Calculated properties

Calculations on As4CdGe2Mg [#82] with r2SCAN and r2SCAN+rVV10 (remark: signs depend on the cell's orientation) yield a linear electrooptic coefficient r63 (electronic only) of -5.52 pm/V, a linear electrooptic coefficient r41 (electronic only) of -5.23 pm/V, a linear electrooptic coefficient r13 (electronic only) of 0.11 pm/V and a linear electrooptic coefficient r51 (electronic only) of 0.11 pm/V.
Calculations on Al2GeTe4 [#82] with r2SCAN yield a powder SHG coefficient of 15.6 pm/V, a maximum SHG coefficient d for parallel pump and harmonic polarizations of 21.3 pm/V and a Miller's rule coefficient Δ of 0.027 pm/V.
Calculations on C14 TiZn2 with PBEsol yield a ρa(300 K) of 44 μΩ cm and a c-axis resistivity at 300 K of 48 μΩ cm.
With r2SCAN, we obtain for TbAl [Pbcm] a phonon free energy at 50 K of 29 meV per atom, a phonon free energy at 100 K of 25 meV per atom, a phonon free energy at 200 K of 4 meV per atom, a phonon free energy at 298 K of -28 meV per atom, a phonon free energy at 600 K of -169 meV per atom and a phonon free energy at 1000 K of -415 meV per atom.
Calculations on Br5Nd3S2 [#62] with r2SCAN and r2SCAN+rVV10 yield a static εr of 13.3.
Calculations on LaFeF6 [Fm-3m] with r2SCAN+U and HSE06 (remark: has imaginary modes) yield a high-frequency dielectric constant ε∞ of 2.05, an ε0 − ε∞ of 5.19, a refractive index of 1.43, a birefringence Δn of 0.000, a below-gap reflectance of 0.031 and an electronic part of the polarisability (αel) of 9.63 Å³ per formula unit.
With r2SCAN+rVV10 and PBEsol+U, we obtain for trigonal FeGa2S4 a high-frequency dielectric constant ε∞ of 6.80, an ε0 − ε∞ of 2.84, a refractive index of 2.61, a birefringence Δn of 0.171, a below-gap reflectance of 0.198 and an electronic part of the polarisability (αel) of 22.0 Å³ per formula unit.
With r2SCAN, we obtain for Al2S3SeZn [#1] (remark: signs depend on the cell's orientation) a piezoelectric strain tensor component d31 of 0.2 pC/N, a piezoelectric strain tensor component d32 of -0.4 pC/N, a piezoelectric strain tensor component d33 of 0.2 pC/N, a piezoelectric strain tensor component d34 of 0.2 pC/N, a piezoelectric strain tensor component d35 of 0.4 pC/N and a piezoelectric strain tensor component d36 of -3.4 pC/N.
Calculations on Zn2Co3O8 [P63mc] with HSE06 yield a high-frequency dielectric constant ε∞ of 7.20, a refractive index of 2.68, a birefringence Δn of 0.712, a below-gap reflectance of 0.209 and an electronic part of the polarisability (αel) of 20.5 Å³ per formula unit.
With HSE06 + SOC, we obtain for Si2Se [Cmcm] an intrinsic carrier concentration at 300 K of 9.3e+14 per cm³, an intrinsic carrier concentration at 600 K of 3e+17 per cm³ and an intrinsic carrier concentration at 900 K of 2.6e+18 per cm³.
With HSE06 + SOC, we obtain for free holes in lead zirconium oxide PbZr3O7 [#11] a Seebeck coefficient at 300 K and a carrier concentration of 1e+18 cm⁻³ of 662 uV/K, a Seebeck coefficient at 300 K and a carrier concentration of 1e+19 cm⁻³ of 464 uV/K, a Seebeck coefficient at 300 K and a carrier concentration of 1e+20 cm⁻³ of 266 uV/K and a Seebeck coefficient at 300 K and a carrier concentration of 1e+21 cm⁻³ of 79 uV/K.
With r2SCAN, we obtain for the strontium ruthenium iridium oxide SrRuIrO6 [#149] (300 K) a v_median of heat carriers along the axis of smallest κ of 1.6 km/s and a median lifetime of heat-carrying phonons along the direction of lowest thermal conductivity of 16 ps.
With r2SCAN+rVV10 and r2SCAN, we obtain for orthorhombic P2Si [#62] an averaged LO-phonon energy ELO of 55 meV.
With HSE06 + SOC, we obtain for electrons in AlNb3(PO4)6 [R3] (remark: The electrons are so heavy that they may hop rather than move in bands, which the calculation assumes) a Seebeck coefficient at 600 K and a carrier concentration of 1e+18 cm⁻³ of -770 uV/K, a Seebeck coefficient at 600 K and a carrier concentration of 1e+19 cm⁻³ of -571 uV/K, a Seebeck coefficient at 600 K and a carrier concentration of 1e+20 cm⁻³ of -373 uV/K and a Seebeck coefficient at 600 K and a carrier concentration of 1e+21 cm⁻³ of -174 uV/K.
With HSE06 + SOC, we obtain for free holes in yttrium scandium sulfide Y3ScS6 [#11] a Seebeck coefficient at 900 K and a carrier concentration of 1e+18 cm⁻³ of 613 uV/K, a Seebeck coefficient at 900 K and a carrier concentration of 1e+19 cm⁻³ of 414 uV/K, a Seebeck coefficient at 900 K and a carrier concentration of 1e+20 cm⁻³ of 219 uV/K and a Seebeck coefficient at 900 K and a carrier concentration of 1e+21 cm⁻³ of 59 uV/K.
With r2SCAN, we obtain for the nickel phosphide NiP [#61] (remark: without LO-TO splitting) a maximum zone-center phonon frequency (no LO-TO splitting) of 387 cm⁻¹.
Calculations on antifluorite Cl6K2Pt with r2SCAN + SOC yield a Seebeck coefficient S of the undoped material at 900 K of -766 uV/K.
With r2SCAN+U, we obtain for Y2CrSbO7 [Imma] (at 600 K) a cubic anharmonicity of the forces at classical thermal amplitudes as a percentage of the harmonic term of 18, a four-phonon share of heat-carrying phonon scattering in per cent of 20 and a Wigner coherence term as a percentage of total κL of 34.
Calculations on α-VO(SO4) [P4/n] (at 600 K) with r2SCAN+U+rVV10 yield a wavenumber below which vibrational modes carry 50% of the heat current of 98 cm⁻¹ and a wavenumber below which vibrational modes carry 90% of the heat current of 339 cm⁻¹.
With r2SCAN+rVV10, we obtain for C6H8CoO4 [#15] an avg. on-site spring constant k of Co of 170 N/m, an avg. on-site spring constant k of H of 226 N/m, an avg. on-site spring constant k of C of 816 N/m and an avg. on-site spring constant k of O of 415 N/m.
With r2SCAN, we obtain for the nickel gold germanide Ni2AuGe4 [#166] a relative increase in electrical resistivity with temperature at 300 K of 0.36 % per K, a specific electrical resistance at 77 K of 2.5 μΩ cm, a 300 K resistivity of a 8 nm line along the most conductive of the three axes of 22 μΩ cm, a current-weighted electron mean free path at 300 K of 9.8 nm, a Drude scattering time τ at 300 K of 11 fs and a κel at 300 K from the Wiedemann–Franz relation of 53 W m-1 K-1.
Calculations on the barium lanthanum aluminum sulfide Ba2LaAlS5 [#36] (600 K) with r2SCAN+rVV10 yield an upper cut-off frequency enclosing 50% of the integrated spectral thermal conductivity κ(ω) for 100 nm grains of 49 cm⁻¹ and an upper cut-off frequency enclosing 90% of the integrated spectral thermal conductivity κ(ω) for 100 nm grains of 145 cm⁻¹.
Calculations on the gallium aluminum telluride GaAlTe2 [#187] with r2SCAN+rVV10 yield a computed minimum direct band gap with spin-orbit coupling of 1.37 eV.
Calculations on insoluble anhydrite (CaO4S) with r2SCAN yield a dω/dP of the highest-frequency phonon of 5.8 cm-1/GPa, a −d ln ω_max/d ln V of 0.34, a lowest mode Grüneisen constant from 50 cm-1 upwards of -2.3 and a bulk modulus of elasticity of 68 GPa. In the lab, it shows a bulk modulus of 54.9 GPa (anhydrite, single crystal, 298 K, adiabatic).